{"formula": "HfTa3Pt8", "sg": "Immm, no. 71", "xc": "r2SCAN", "calculated density [g/cm^3]": 19.26, "mean nearest-neighbor separation [Å]": 2.728, "unit-cell parameter a [Å]": 4.804, "unit-cell parameter b [Å]": 8.499, "unit cell dimension c [Å]": 9.637, "mean nearest-neighbour (NN) distance of hafnium for a coordination number of 10 [Å]": 2.816}
{"formula": "AlAsO4", "sg": "P3121", "experiment": "a = 5.04 Å (quartz type (C8)), density 3.25 g/cm³", "xc": "HSE06", "unit-cell parameter a [Å]": 5.107, "unit cell dimension c [Å]": 11.33, "calculated density [g/cm^3]": 3.229, "mean nearest-neighbor separation [Å]": 1.681, "minimum first-shell coordination distance d_min of Al [Å]": 1.746, "distance from aluminum to the furthest atom in its first coordination sphere [Å]": 1.750}
{"formula": "WSnSSe3", "sg": "Pmn21, no. 31", "xc": "r²SCAN+rVV10", "mean atomic volume [Å3/atom]": 23.2}
{"formula": "Zr3Ag2PdAl3", "sg": "P-62m, no. 189", "xc": "r2SCAN", "basal-plane resistivity due to electron-phonon scattering at room temperature [micro-ohm cm]": 93.89, "ρph(300 K) along c [micro-ohm cm]": 27.09, "electron-phonon coupling strength λ": 0.247, "mean free path le of conduction electrons at room temperature [nm]": 5.739}
{"formula": "MgLaGa2", "sg": "P4/mmm, no. 123", "xc": "rev-vdW-DF2", "mean atomic volume [Å3/atom]": 23.2}
{"formula": "Zr2CO", "sg": "R-3m", "case": "at 4 GPa", "xc": "HSE06", "theoretical band gap Eg [eV]": 0.00}
{"formula": "Al4P2AsSb", "sg": "R3m", "case": "at 8 GPa", "xc": "r²SCAN0", "theoretical lowest direct band-gap energy E_dir [eV]": 2.525}
{"formula": "rutile vanadium dioxide", "sg": "P42/mnm, no. 136", "xc": "LDA", "net magnetic moment μ [μ_B/atom]": 0.30}
{"formula": "NaMg2InS4", "sg": "I-42m, no. 121", "xc": "HSE06", "maximum zone-centre vibrational frequency of the computational cell [1/cm]": 331.1}
{"formula": "BaGa2PbO6", "sg": "R-3", "xc": "HISS", "theoretical band gap Eg [eV]": 4.71}
{"formula": "SrScPt2Ga2", "sg": "P-3m1, no. 164", "xc": "PET-MAD-S 1.6 (machine-learned potential)", "min. optical phonon freq. at Γ (imag. as negative) [1/cm]": 64.56}
{"formula": "Ba3CuN2O", "sg": "P4/mmm, no. 123", "xc": "r2SCAN", "calculated density [g/cm^3]": 5.779, "mean nearest-neighbor separation [Å]": 2.311, "unit-cell parameter a [Å]": 4.022, "unit cell dimension c [Å]": 9.231, "⟨d⟩ from the Cu site to its 2 NNs [Å]": 1.790}